First-principles data

At the PBEsol level, ZrTi4N6 (space group Cmcm) shows a density of 5.60 g/cm³, an energy above competing phases of 6 meV/atom and a states at Fermi level of 0.35 per eV per atom.
According to r2SCAN, the (001) face of Cd5Sr6 (space group Immm, #71) (remark: on the SrCd side of (001), next to Cd and Sr) has a barrier to splitting gaseous H2 in r2SCAN of 0.186 eV, an energy of H2's fragments side by side in r2SCAN of -0.69 eV and a transition-state energy for splitting H2 in r2SCAN of 0.19 eV.
According to r2SCAN, BeCu64 (space group Fm-3m, #225) (ISPIN = 1) has a formation energy of 0.03 eV per atom.
According to r2SCAN, Ga3ZnTi2 (space group Cmmm, #65) has a formation energy of -0.47 eV per atom.
According to evGW0 from r2SCAN, ordered Hf0.75Zr0.25O2 (space group P-1, #2) has a least direct gap by evGW0 of 6.30 eV.
At the r2SCAN+U level, barium divanadate (Ba2V2O7) (space group P-1, #2) shows a bulk modulus of 47 GPa.
At the r2SCAN level, ErZn12 (space group I4/mmm) shows a density of 8.12 g/cm³, an energy above competing phases of -6 meV/atom and a states at Fermi level of 0.18 per eV per atom.
According to r2SCAN+rVV10, Tc2NbTi (space group Fm-3m, #225) has a density of 9.15 g/cm³, an energy above competing phases of -9 meV/atom, a cohesive energy of 6.76 eV/atom and a states at Fermi level of 0.77 per eV per atom.
At the r2SCAN level, FeGa2Al6 (space group P-62m) shows a formation energy of -0.05 eV per atom.
According to r2SCAN, ReTaLa3O10 (space group Cm, #8) has a shear modulus of 41 GPa and a Young's modulus of 110 GPa.
According to r2SCAN+rVV10, the (101) face of GdK3Br6 (space group C2, #5) (remark: perhaps lowered by a distortion) has a surface energy of 0.20 J/m².
According to r2SCAN+rVV10, the (103) face of WThSi2 (space group Pnma, #62) has a work function of 3.94 eV.
According to r2SCAN, CuLuS2 (space group P3m1, #156) has a formation energy of -1.56 eV per atom.
At the r2SCAN level, the (0001) face of Bi2SrO6 (space group P-31m, #162) (remark: perhaps lowered by a distortion) shows a surface energy of 1.49 J/m².
According to r2SCAN, Na5K2 (space group C2/c, #15) has a net magnetic moment of 0.00 μB per atom.
At the r2SCAN level, a neutral O vacancy defect (Va_O) in V3Si2O8 (space group P21/c, #14) (oxygen chemical potential at its upper limit) shows a formation energy of 5.69 eV.